Simulation summary

| crystal | space group | functional | highest polar longitudinal optical phonon frequency [cm^-1] |
|---|---|---|---|
| Sr6CdHfB6O18 | #148 | r2SCAN meta-GGA | 1372 |
| Ba4CaF10 | I4/m | r2SCAN meta-GGA | 365 |
| Cu2PbO2 | #15 | r2SCAN meta-GGA | 626 |
| benitoite-type CaKP3O9 | - | r2SCAN meta-GGA | 1334 |